Within r²SCAN+rVV10, monoclinic C2H8Cl3MnN (P2_1/c, No. 14) is found to have an elastic stiffness constant C46 of 1.9 GPa.
Within r2SCAN meta-GGA, monoclinic La1 Si5 (C2/m, No. 12) is found to have an elastic stiffness constant C44 of 50.0 GPa, an elastic stiffness constant C55 of 49.4 GPa, an elastic stiffness constant C66 of 43.1 GPa, an elastic stiffness constant C15 of -22.7 GPa, an elastic stiffness constant C25 of 5.6 GPa and an elastic stiffness constant C35 of -6.2 GPa.
CrNbSe4S (P21/m) was studied in r²SCAN+rVV10, where its elastic stiffness constant C46 equals -10.3 GPa.
monoclinic As4 Pd4 Zr3 (Pm, No. 6) was studied in r2SCAN meta-GGA, where its elastic stiffness constant C44 equals 58.3 GPa, its elastic stiffness constant C55 equals 49.6 GPa, its elastic stiffness constant C66 equals 71.7 GPa, its elastic stiffness constant C15 equals 2.5 GPa, its elastic stiffness constant C25 equals 0.5 GPa and its elastic stiffness constant C35 equals 6.6 GPa.
CuFeSe4 (P2/m) was studied in r2SCAN meta-GGA, where its elastic stiffness constant C11 equals 141 GPa, its elastic stiffness constant C12 equals 41.1 GPa, its elastic stiffness constant C13 equals 47.8 GPa, its elastic stiffness constant C22 equals 90.6 GPa, its elastic stiffness constant C23 equals 40.4 GPa and its elastic stiffness constant C33 equals 124 GPa.
monoclinic Cs1 F4 V1 (P2/c, No. 13) was studied in r²SCAN+U, where its elastic stiffness constant C11 equals 94.3 GPa, its elastic stiffness constant C12 equals 23.2 GPa, its elastic stiffness constant C13 equals -3.7 GPa, its elastic stiffness constant C22 equals 72.2 GPa, its elastic stiffness constant C23 equals 26.0 GPa and its elastic stiffness constant C33 equals 98.3 GPa.
orthorhombic Pd1 Rh1 W1 (Cmcm, No. 63) was studied in r2SCAN meta-GGA, where its elastic stiffness constant C44 equals 84.9 GPa, its elastic stiffness constant C55 equals 98.1 GPa and its elastic stiffness constant C66 equals 113 GPa.
Within r²SCAN+rVV10, C12H13BN8 (P21) is found to have an elastic stiffness constant C11 of 17.1 GPa, an elastic stiffness constant C12 of 11.1 GPa, an elastic stiffness constant C13 of 9.8 GPa, an elastic stiffness constant C22 of 26.4 GPa, an elastic stiffness constant C23 of 4.3 GPa and an elastic stiffness constant C33 of 39.7 GPa.
Within r²SCAN+rVV10, cubic As3 In4 P1 (P-43m, No. 215) is found to have an elastic stiffness constant C11 of 88.1 GPa, an elastic stiffness constant C12 of 49.9 GPa and an elastic stiffness constant C44 of 40.1 GPa.
monoclinic Ca2 F8 Mo1 (C2/m, No. 12) was studied in r²SCAN+U, where its elastic stiffness constant C44 equals 28.7 GPa, its elastic stiffness constant C55 equals 19.1 GPa, its elastic stiffness constant C66 equals 15.0 GPa, its elastic stiffness constant C15 equals -21.2 GPa, its elastic stiffness constant C25 equals -7.8 GPa and its elastic stiffness constant C35 equals -10.3 GPa.
Within r²SCAN+rVV10, triclinic C26H22N4O10Zn2 (P-1, No. 2) is found to have an elastic stiffness constant C11 of 20.9 GPa, an elastic stiffness constant C12 of 17.4 GPa, an elastic stiffness constant C13 of 18.0 GPa, an elastic stiffness constant C22 of 38.3 GPa, an elastic stiffness constant C23 of 16.9 GPa and an elastic stiffness constant C33 of 76.7 GPa.
Na2LiSb (P63/mmc) was studied in r²SCAN+rVV10, where its elastic stiffness constant C11 equals 57.6 GPa, its elastic stiffness constant C12 equals 11.8 GPa, its elastic stiffness constant C13 equals 7.5 GPa, its elastic stiffness constant C33 equals 53.7 GPa and its elastic stiffness constant C44 equals 14.6 GPa.
Within r²SCAN+rVV10, C6H6N2OS2 (P21) is found to have an elastic stiffness constant C44 of 4.3 GPa, an elastic stiffness constant C55 of 5.4 GPa, an elastic stiffness constant C66 of 9.4 GPa, an elastic stiffness constant C15 of -3.9 GPa, an elastic stiffness constant C25 of 1.5 GPa and an elastic stiffness constant C35 of -1.3 GPa.
Within r2SCAN meta-GGA, tetragonal N1 Rh1 Sr1 (P4_2/mmc, No. 131) is found to have an elastic stiffness constant C11 of 318 GPa, an elastic stiffness constant C12 of 51.0 GPa, an elastic stiffness constant C13 of 51.3 GPa, an elastic stiffness constant C33 of 119 GPa, an elastic stiffness constant C44 of 34.9 GPa and an elastic stiffness constant C66 of 27.1 GPa.
K2LaP2S7 (P21/c) was studied in r²SCAN+rVV10, where its elastic stiffness constant C44 equals 11.5 GPa, its elastic stiffness constant C55 equals 19.7 GPa, its elastic stiffness constant C66 equals 7.0 GPa, its elastic stiffness constant C15 equals 7.6 GPa, its elastic stiffness constant C25 equals 3.8 GPa and its elastic stiffness constant C35 equals 9.8 GPa.
Within r2SCAN meta-GGA, Sc6ZnP2S3 (C2/m) is found to have an elastic stiffness constant C44 of 80.1 GPa, an elastic stiffness constant C55 of 42.5 GPa, an elastic stiffness constant C66 of 40.0 GPa, an elastic stiffness constant C15 of 17.8 GPa, an elastic stiffness constant C25 of -11.1 GPa and an elastic stiffness constant C35 of -13.0 GPa.
Within r2SCAN meta-GGA, La4In3Si (Pmm2) is found to have an elastic stiffness constant C44 of 23.6 GPa, an elastic stiffness constant C55 of 20.2 GPa and an elastic stiffness constant C66 of 53.0 GPa.
Within r²SCAN+rVV10, CsErCdTe3 (Cmcm) is found to have an elastic stiffness constant C44 of 9.4 GPa, an elastic stiffness constant C55 of 18.6 GPa and an elastic stiffness constant C66 of 14.8 GPa.
tetragonal In2 Nb1 Zr1 (P4/mmm, No. 123) was studied in r2SCAN meta-GGA, where its elastic stiffness constant C11 equals 152 GPa, its elastic stiffness constant C12 equals 114 GPa, its elastic stiffness constant C13 equals 87.9 GPa, its elastic stiffness constant C33 equals 170 GPa, its elastic stiffness constant C44 equals 84.2 GPa and its elastic stiffness constant C66 equals 90.7 GPa.
monoclinic Ca3 Cu2 Ga4 (C2/m, No. 12) was studied in r2SCAN meta-GGA, where its elastic stiffness constant C46 equals -5.6 GPa.
Within r²SCAN+rVV10, hexagonal Bi2 In2 Sr1 (P6_3/mmc, No. 194) is found to have an elastic stiffness constant C11 of 65.5 GPa, an elastic stiffness constant C12 of 24.0 GPa, an elastic stiffness constant C13 of 23.9 GPa, an elastic stiffness constant C33 of 58.7 GPa and an elastic stiffness constant C44 of 20.3 GPa.
orthorhombic Ca1 Ga2 Mg1 (Pnma, No. 62) was studied in r2SCAN meta-GGA, where its elastic stiffness constant C44 equals 30.1 GPa, its elastic stiffness constant C55 equals 22.5 GPa and its elastic stiffness constant C66 equals 36.1 GPa.
Sc3SnO (Pm-3m) was studied in r2SCAN meta-GGA, where its elastic stiffness constant C11 equals 136 GPa, its elastic stiffness constant C12 equals 94.1 GPa and its elastic stiffness constant C44 equals 44.7 GPa.
rhombohedral potassium hexafluoroarsenate (R-3, No. 148) was studied in r2SCAN meta-GGA, where its elastic stiffness constant C15 equals -0.6 GPa.
Within r2SCAN meta-GGA, orthorhombic gallium sesquisulfide (Imm2, No. 44) is found to have an elastic stiffness constant C44 of 30.1 GPa, an elastic stiffness constant C55 of 30.0 GPa and an elastic stiffness constant C66 of 11.6 GPa.
Within r2SCAN meta-GGA, orthorhombic F5 Sb1 Sr1 (Pbcm, No. 57) is found to have an elastic stiffness constant C11 of 71.9 GPa, an elastic stiffness constant C12 of 25.1 GPa, an elastic stiffness constant C13 of 37.9 GPa, an elastic stiffness constant C22 of 66.0 GPa, an elastic stiffness constant C23 of 35.1 GPa and an elastic stiffness constant C33 of 66.6 GPa.
Within r2SCAN meta-GGA, orthorhombic Au1 In1 Ni1 (Imma, No. 74) is found to have an elastic stiffness constant C44 of 74.4 GPa, an elastic stiffness constant C55 of 45.8 GPa and an elastic stiffness constant C66 of 60.3 GPa.
monoclinic Na5 P3 Si1 (P2_1/c, No. 14) was studied in r2SCAN meta-GGA, where its elastic stiffness constant C44 equals 20.8 GPa, its elastic stiffness constant C55 equals 19.8 GPa, its elastic stiffness constant C66 equals 25.0 GPa, its elastic stiffness constant C15 equals 2.5 GPa, its elastic stiffness constant C25 equals -1.2 GPa and its elastic stiffness constant C35 equals -10.1 GPa.
Within r²SCAN+U, orthorhombic Ba1 O5 V2 (Pmmn, No. 59) is found to have an elastic stiffness constant C11 of 187 GPa, an elastic stiffness constant C12 of 93.7 GPa, an elastic stiffness constant C13 of 52.4 GPa, an elastic stiffness constant C22 of 109 GPa, an elastic stiffness constant C23 of 43.2 GPa and an elastic stiffness constant C33 of 60.1 GPa.
hexagonal Ag3 Ba2 Mg6 (P-62m, No. 189) was studied in r2SCAN meta-GGA, where its elastic stiffness constant C11 equals 46.6 GPa, its elastic stiffness constant C12 equals 23.3 GPa, its elastic stiffness constant C13 equals 24.4 GPa, its elastic stiffness constant C33 equals 44.9 GPa and its elastic stiffness constant C44 equals 12.9 GPa.
Within r²SCAN+rVV10, C6H7K2NO9S (P-1) is found to have an elastic stiffness constant C45 of -1.7 GPa, an elastic stiffness constant C46 of -2.3 GPa and an elastic stiffness constant C56 of 0.1 GPa.
Within r2SCAN meta-GGA, cubic Co1 Ga1 Rh1 Zr1 (F-43m, No. 216) is found to have an elastic stiffness constant C11 of 244 GPa, an elastic stiffness constant C12 of 140 GPa and an elastic stiffness constant C44 of 83.7 GPa.